Computed values

CH3NH2 adsorbed on the Si-terminated (10-11) surface of hexagonal MoSi2; rev-vdW-DF2 (remark: this method missed its lab check); adsorption energy, with more negative values meaning stronger binding -1.29 eV; formation energy relative to CH4(g), NH3(g) and H2(g) -0.25 eV
vacancy-compensated antipolar Pbca-ZrO2 (3.12 cation% Gd, 3.12 cation% Sc, 1.56% of O sites vacant), cell and ions relaxed to zero stress, single Zr30GdScO63 SQS cell; DFT-LDA (remark: not checked against measurements); pseudocubic lattice parameter, shortest axis 4.994 Å; bpc (apc ≤ bpc ≤ cpc) 5.051 Å; largest pseudocubic lattice parameter 5.212 Å
Ir(111), with a quarter layer of O in fcc hollows (2×2), Si atom (in H4NSi3; bonded to 2 H and N, and to 2 Ir of the surface) of reacted trisilylamine (split into H4NSi3 (on Ir and O) and 5 × H (on Ir)), coverage 0.98 per nm²; r2SCAN+rVV10 (remark: other products may be lower); d_min(Si–H) 1.48 Å; maximum Si–H bond length 1.49 Å; silicon–nitrogen bond length 1.81 Å; length of the shortest bond from silicon to surface iridium 2.41 Å; length of the longest bond from silicon to surface iridium 2.80 Å; height relative to the topmost heavy atom of the surface before adsorption 1.0 Å
the gas-phase ion-pair formation e⁻ + AsH2(SiMe3) → AsH(SiMe3)⁺ (rearranged) + H⁻ + e⁻; PBE0-D3(BJ)//ωB97X-D3(BJ) (remark: not checked against measurements); reaction threshold energy from thermochemistry at 0 K 9.78 eV
adsorbed SiH4 on rutile SnO2(110) after fluorination to 4.7 terminal plus 4.7 bridging F per nm², molecularly adsorbed at 0.78 per nm²; RPBE-D3//r2SCAN+rVV10 (remark: not checked against measurements; depends on the slab's thickness; at best metastable, as a reacted form is lower in r2SCAN+rVV10); Ead (negative values indicate attraction to the surface) -0.18 eV
SiH4 on the AlN(10-10) surface, terminated by F on the outermost Al and H on the outermost N, one per atom, molecularly adsorbed at 1.08 per nm²; r2SCAN+rVV10; adsorbate net charge from Bader analysis 0.03 e; vacuum-level change caused by the adsorbate -0.22 eV
amorphous Ga2O3, O atom (neighbours Ga at 1.88 Å (which has 5 O), Ga at 1.92 Å (4 O), Ga at 1.99 Å (6 O)), defect-free, quenched sample 4, 1 eV broadening, energy scale calibrated to ZnO's measured peak; r2SCAN with a full core hole (remark: such values missed their lab check; a learned potential made the glass); leading-edge position of the O K-edge XAS at σ_abs = 0.25 Mb 532.55 eV; E_centroid (O K-edge XAS, 528–548 eV) 539.09 eV; location of the 1st of 3 maxima in the O K-edge absorption cross-section 535.1 eV; photon energy of O K-edge absorption peak 2 of 3 538.3 eV; energy position of peak 3 of 3 in the O K-edge absorption spectrum 547.0 eV
Ru (0001), bare, reaction RuO4 → RuO3* + O* at a full inhibitor layer of butanal (bound by butanal → C4H7O* + ½ H2; 3.8 per nm²), 1.57 nm² supercell; r2SCAN+rVV10 (remark: not checked against measurements; the inhibitors move aside, over an unknown barrier; the top may be a constrained point on the way into the layer); apparent activation energy relative to the separated reactants -0.60 eV; ΔE‡ shift of the TS level by the inhibitor (inhibited − uninhibited, best site on each) 4.66 eV
a-InGaZnO4 surface, OH coverage 6.9 nm⁻², reaction O-H* + O-Zr(NEtMe)3* → (O)2Zr(NEtMe)2* + HNEtMe (later ligand exchange; following O-H* + Zr(NEtMe)4 → O-Zr(NEtMe)3* + HNEtMe; the grafted Zr is bonded to one O and one OH of the surface), 1.16 nm² surface cell; HSE06-D3(BJ)//r2SCAN+rVV10 (remark: r2SCAN+rVV10 missed its lab check on barriers; a higher saddle may lie on the way; may be largely strain; one patch of a glass that a learned potential made; the saddle covers only a later part of the step; the saddle may be that of another motion); Ea (relative to the path's starting point) 0.13 eV
O in place of one Ni atom in the top plane of the Ni-terminated δ-Ni2Si(100) surface, axes b < a < c, O relaxes off the site; r2SCAN+rVV10 on rescaled rev-vdW-DF2 geometries (remark: the same calculation in rev-vdW-DF2 missed its lab check on pure metals); impurity segregation energy, E(this site) − E(same site type 4.4 Å deep) -2.25 eV
the gas-phase reaction SiH3(NEtMe) → SiH2 + HNEtMe; transition-state theory on r2SCAN-D4//PBE0-D3(BJ) (remark: not checked against measurements; the saddle lies below the separated products); base-10 logarithm of the high-pressure limiting rate constant (in s⁻¹) at 200 °C -15.2; base-10 logarithm of the high-pressure limiting rate constant (in s⁻¹) at 300 °C -10.2; base-10 logarithm of the high-pressure limiting rate constant (in s⁻¹) at 400 °C -6.7
Mo(110) with a terrace F density of 3.6 per nm², etch step *MoOF + *F → MoOF2(g) (the Mo is an adatom, and takes F from the terrace), 1.12 nm² surface cell; rev-vdW-DF2//r2SCAN+rVV10 (remark: not checked against measurements; the open-shell product is less sure); reaction energy to the separated products 4.86 eV; product desorption energy 4.17 eV; energy cost of releasing the gaseous product from its lowest adsorbed form found 4.31 eV
amorphous HfO2 between W(110) electrodes with 6.2 more O per nm², model's 3 W atoms bonded to five W and three O in the electrode in a stack; PBEsol on r2SCAN geometries (remark: atoms' shifts narrowly missed their lab check; one small model of the interface; the stack has a lower, rebuilt form); mean initial-state W 4f CLS relative to the average BE in the electrode interior 0.73 eV; minimum initial-state contribution to the W 4f binding-energy shift, measured from the mean line inside the electrode 0.59 eV; highest initial-state W 4f chemical shift referenced to the mean peak position inside the electrode 0.85 eV
an O vacancy holding two H in amorphous In2O3; DD-PBE0 (remark: a learned potential made the glass; not checked against measurements; in r2SCAN it would probably ionise first at some sites); RMS deviation from the site average of the lowest one-jump barrier in charge state 0, from two M–H to one M–H and one OH (M = metal) 0.20 eV; standard deviation among sites of the lowest barrier to a single H jump between cations, q = 0 0.46 eV
rutile TiO2 with 2 Al for Ti and 1 O vacancy in 16 formula units, lowest arrangement found, (110) film at +2% biaxial strain, space group Cm, the ideal rutile cell's axes a ≤ b; DFT-LDA (remark: not checked against measurements; the rutile cell can't hold a distortion that may lower it; for one orientation of the dopants); unit-cell dimension a 4.556 Å; b 4.556 Å; unit cell parameter c 2.971 Å; V/f.u. 30.83 Å³; largest cell-angle deviation Δθ_max from 90° 0.7 degrees
amorphous InGaZnO_x (In/Ga/Zn molar ratio 3/1/1), O atom (bonded to 3 In; 3.82 Å from the defect) at an O vacancy holding one H (charge +1; as H on metal; the missing O was bonded to 2 In and 1 Zn; nearest metals In at 1.8 Å, Zn at 1.9 Å, In at 2.1 Å, In at 3.3 Å and Zn at 3.4 Å); LAK on r2SCAN geometries (remark: such values missed their lab check; a learned potential made the glass; includes a lasting rearrangement of the glass); ¹⁷O quadrupole coupling constant (C_Q) -3.79 MHz
anatase cell of 8 TiO2 units in which bismuth replaces 1 of the titanium atoms and fluorine replaces 1 of the oxygen atoms, lowest-energy configuration found, zero stress, space group Cm, ideal anatase axes with a ≤ b; r2SCAN+rVV10 (remark: not checked against measurements; functionals give different space groups); unit-cell dimension a 3.774 Å; b 3.799 Å; unit cell parameter c 10.235 Å; V/f.u. 36.69 Å³; largest cell-angle deviation Δθ_max from 90° 0.2 degrees
CH3CCC(CH3)O adsorbed on the Al-terminated RuAl(100) surface; RPBE//rev-vdW-DF2 (remark: the same calculation in rev-vdW-DF2 missed its lab check); adsorption energy, with more negative values meaning stronger binding -1.91 eV; formation energy relative to CH4(g), H2O(g) and H2(g) 5.98 eV
a free-standing (110) film of 5 cation layers cut from rock salt (Fm-3m) MgO, bare; HSE06 on r2SCAN+rVV10 geometries (remark: this method missed its lab check; the k-mesh can miss a band edge); ionisation energy from the bulk band edge (mean of both faces) 6.71 eV
S replacing Sc at the coincidence interface of Al3Sc(111) with O-terminated α-quartz SiO2(0001), one solute atom per 0.87 nm², with SiO2 strained 1.7% and 1.7% to fit a 3:4 surface-cell match at 30° rotation; GGA-PBEsol (remark: the same calculation in r2SCAN missed its lab check; an idealized interface, with no sites tried inside the SiO2; the partner has distorted; a lower structure may exist; the conductor would break within itself first; the fracture surfaces are metastable; the bare oxygen-rich face may have a lower form); Rice-Wang change in cleavage work per impurity atom (negative when embrittling), impurity left on the Al3Sc side of the cleaved interface -0.39 eV
interstitial H in the HfO2/Si(001) interface region, 0.6 Å into the Si from interface 1, the upper (001) face of Si against HfO2, bonded to 1 O at charge +1, bonded to 1 Hf + 1 Si at charge -1; HSE (remark: one site in one model; its depth differs with its charge; this method missed its lab check); effective correlation energy U_eff at charge state 0 -1.69 eV
β-Si3N4 in P63/m, interstitial C, charge +1, spin 1/2, about C1 symmetry, nucleus: Si with 4 N at 1.70 to 1.74 Å, 2.42 Å from the atom with the most spin; HSE; local spin population from Voronoi analysis 0.024 electrons; net s-electron spin within the atom's projector augmented-wave sphere 0.007 electrons; spin-up minus spin-down p occupation in the atom's PAW sphere 0.008 electrons; Nd↑ − Nd↓ in the atom's PAW sphere 0.007 electrons
the reaction W(CH3)Cl4* + H* → WCl4* + CH4* on W(110); r2SCAN+rVV10//rev-vdW-DF2 (remark: the same calculation in rev-vdW-DF2 missed its lab check; the path may rise further; only an estimate, as no saddle converged); Ea relative to separately adsorbed reactants 1.50 eV
isolated slab with 8 metal-atom layers built from bulk P21/c HfO2 in the (-101) orientation, both in-plane lattice parameters strained by +3%, bare faces; HSE06 on r2SCAN+rVV10 geometries (remark: not checked against measurements; the k-mesh can miss a band edge); electron affinity (EA) based on the bulk conduction band edge, averaged over the top and bottom surfaces 1.51 eV
amorphous InGaZnO_x (In/Ga/Zn molar ratio 1/3/2), O atom (bonded to 1 In, 1 Ga and 1 Zn; 2.45 Å from the defect) at interstitial H (charge -1; as H on metal; nearest metals Zn at 1.6 Å, In at 2.1 Å, Ga at 2.4 Å, Ga at 3.1 Å and Ga at 3.2 Å); r²SCAN (remark: not checked against measurements; a learned potential made the glass; usually not the lowest form at this charge; includes a lasting rearrangement of the glass; without the cell's charged background, about 0.2 eV higher per unit of positive charge; with the core hole its sign may differ); initial-state contribution to the O 1s binding energy shift from the average over O atoms in the defect-free film -0.13 eV; O 1s binding energy shift in the initial-state approximation, relative to the same atom without the defect -0.22 eV
germanium, C on a lattice site, neutral, defect concentration 1 × 10²⁰ cm⁻³; r2SCAN + T-matrix and Boltzmann transport (remark: this method missed its lab check); lattice thermal conductivity suppression (1 − κL/κL,0) at 300 K 22 %; thermal resistivity increment ΔW (300 K) 4.8 m K/kW
non-crystalline In-Zn oxide of metal composition In:Zn = 1:1, In atom (bonded to 5 O; to 4 O without the defect; 3.06 Å from the defect) at an O vacancy holding two H (charge +2; as one H on metal and a hydroxyl; the missing O was bonded to 4 In; nearest metals In at 1.9 Å, In at 2.2 Å, In at 2.3 Å, In at 2.3 Å and Zn at 3.5 Å); r²SCAN (remark: not checked against measurements; a learned potential made the glass; without the cell's charged background, about 0.2 eV higher per unit of positive charge; with the core hole its sign may differ); initial-state contribution to the In 1s binding energy shift from the average over In atoms in the defect-free film -0.03 eV; In 1s binding energy shift in the initial-state approximation, relative to the same atom without the defect -0.09 eV
metal-ferroelectric-metal stack of (001)-oriented Pca2_1 Hf0.5Zr0.5O2 and Cu(001) electrodes at zero bias, 8 cation layers thick, ordered alloy, fcc Cu strained to match the film, abrupt interfaces, single domain, polarization relative to cubic fluorite; r2SCAN+rVV10 (remark: not checked against measurements); minor principal strain imposed on the electrode to fit the film (positive in tension) -0.2 %; upper principal value of the electrode's lattice-mismatch strain when fitted to the film (positive if stretched) 3.9 %
amorphous-like RuO2 layer on Ru(0001) with 3.8 surface OH per nm² (modelling Ru's native oxide), reaction O-H* + HfCl4 → O-HfCl3* + HCl, 1.57 nm² supercell; rev-vdW-DF2//r2SCAN+rVV10 (remark: r2SCAN+rVV10 missed its lab check on barriers; a structure isn't fully relaxed; its electronic state is in doubt; one patch of a glass that a learned potential made); apparent activation energy relative to the separated reactants -0.66 eV
Sn-doped InAs (F-43m, 6.6×10²⁰ cm⁻³, 3.7% of In sites substituted), periodically repeated neutral impurity, at the pure host's r2SCAN+rVV10 lattice constants, SOC not included; r²SCAN (remark: not checked against measurements); electron–dopant coupling strength (RMS matrix element × cell volume, Δk = 0.60 Å⁻¹, 1.21 eV from the CB edge) 160 eV Å³
In(CH3)3 + Si2H6 → In(SiH3)(CH3)2 + SiH3CH3 (silylation, gas phase); PBE0-D3(BJ)//ωB97X-D3(BJ) (remark: not checked against measurements); H(products) − H(reactants) at 298 K -44.9 kJ mol⁻¹
reaction AlCpI* → Al(Cp)* + I* on Al-terminated Al3Ti(110); optB88-vdW//rev-vdW-DF2 (remark: this method puts whole depositions too far uphill); reaction energy E_rxn, non-interacting separate adsorbates 0.12 eV